Calculated properties

monoclinic B4C(010)/chalcopyrite AgInTe2(110) junction
functional: r2SCAN+rVV10
work of separation: 1.72 J/m²
shortest distance across: 2.13 Å
interface dipole: -0.36 eV

Pbcn Rh2O3(010) on Cmc21 Gd3GaO6(110)
functional: r2SCAN+rVV10 with HSE06 band edges
remark: 4f levels left out
valence offset (film less substrate): 0.26 eV
conduction offset (film less substrate): -2.50 eV

P4/nmm CaHCl(001) on F-43m InAs(100)
functional: r2SCAN+rVV10 with HSE06 band edges
valence offset (film less substrate): -2.78 eV
conduction offset (film less substrate): 1.85 eV

WSTe on MoS2
functional: r2SCAN+rVV10 with HSE06 band edges
remark: this method failed a lab check: barrier for holes
hole barrier from the lower sheet into the upper: -1.529 eV

junction between In0.625Ga0.375As0.25P0.75 and InGaAs (12.5% In), pseudomorphic on In0.625Ga0.375P(001)
functional: HSE06 + SOC
electron barrier from the first layer into the second: -0.083 eV
hole barrier from the first layer into the second: -0.289 eV
theoretical first layer's gap: 1.400 eV
theoretical second layer's gap: 1.028 eV

Ga(010) on BaF2(111) (fluorite structure)
functional: r2SCAN+rVV10
remark: this method failed a lab check: a work of adhesion's change between two substrates
work of separation: 0.36 J/m²
work of adhesion (at most twice the metal's surface energy): 0.36 J/m²
contact angle: 137 degrees

diamond(111)/IrSi interface
functional: r2SCAN with HSE06 band edges
remark: this method failed its lab check
electron barrier: 4.59 eV
hole barrier: 0.71 eV

P4/mmm CoPt(001) on P63mc ZnO(11-20)
functional: r2SCAN+rVV10 with HSE06 band edges
remark: this method failed a lab check: a barrier's change between two metals on one substrate
electron barrier: 0.20 eV
hole barrier: 2.32 eV

AlSb(001)/Zr interface
functional: r2SCAN
interface energy: -0.32 J/m²

GaN channel with an amorphous La0.7Ta0.3O1.8 dielectric
functional: r2SCAN with hybrid band edges
remark: a learned potential made the glass; this method failed a lab check: barrier for electrons
electron barrier: 2.146 eV

WTeS/PdS2 vdW heterojunction
functional: r2SCAN+rVV10
binding energy: 16.64 meV/Å²
spacing: 3.223 Å
interface dipole: 0.05 eV

4H-SiC channel with an amorphous Ba0.9Ga0.1O1.05 dielectric
functional: r2SCAN with hybrid band edges
remark: a learned potential made the glass; this method failed a lab check: barrier for electrons
electron barrier: -0.254 eV